According to ωB97X-D3(BJ), gaseous YI2(OH)⁺ (doublet, rearranged, cation of: hydroxodiiodoyttrium) has a shortest Y–I distance of 2.829 Å and an Y–O separation of 1.932 Å. According to PBE0-D3(BJ), gaseous [YI3]2 has a smallest Y-I interatomic distance, central atom to ligand of 2.800 Å, a largest Y-I separation between central Y and a ligand I of 3.308 Å, an intrinsic atomic orbital charge on the central Y of 0.84 e, a net atomic charge of the central yttrium atom by Bader partitioning of 1.95 e and a d(M···M), M = central atom of 3.725 Å.